DFT results

crystal, symmetry, case, functional, remark, result, observed
MnRhP4 (110), "P2/m, monoclinic", 7.3 Å thin film, MACE-MPA-0 (machine-learned potential), -, γ_surf 1.03 J m⁻², -
AlB2-type VB2 (11-20), "P6/mmm, hexagonal", 9.0 Å thin film, GGA-PBE, -, WF 5.19 eV, "VB2 (P6/mmm): work function = 3.95 eV (thermionic constant term, thermionic emission)"
zinc-blende AlP, F-43m, "(110) surface, 9.7 Å film", GGA-PBE, -, valence band maximum below the vacuum level 5.72 eV, -
TiSi2O6, "C2, monoclinic", -, revPBE, doubtful: it includes the strain energy of another functional's geometry, ΔEf -2.76 eV/atom, -
Ge7Si, "P3m1, trigonal", "neutral germanium monovacancy (V_Ge) (site 3 of 7), silicon-rich, 32 atoms/cell", MACE-MPA-0 (machine-learned potential), -, ΔEf 2.15 eV, -
Pt2GeSi, Pmn21, "(100) surface, 9.1 Å film", GGA-PBEsol, -, electronic density of states near the Fermi level (within about 0.2 eV) 0.372 states/eV per atom, -
1T-SnSe2, -, "2D sheet, 1L", r²SCAN+rVV10, -, EA 5.28 eV, SnSe2 (P-3m1): electron affinity = 5.18 eV (n-type)
K3TaNb2O9, "Amm2, orthorhombic", -, r²SCAN, doubtful, orientationally averaged effective hole mass (harmonic average) 1.507 m₀, -
Pb2Sn2TeSe3, "I4/mmm, tetragonal", -, SCAN, -, calculated bandgap 0.00 eV, -
SnCdSSe, "R3m, rhombohedral", "2D sheet, 2 layers thick", LDA, doubtful, EA 4.64 eV, -
CdSe, Fm-3m, "(001) surface, 11.5 Å film", GGA-PBE, -, γ_surf 0.21 J m⁻², -
AgIn, P-6m2, "(11-20) surface, 8.1 Å film", GGA-PBE, -, avg. NN distance rNN 2.878 angstrom; vertical distance between the film's topmost and bottommost nuclei 6.643 angstrom; minimum interatomic distance 2.838 angstrom, -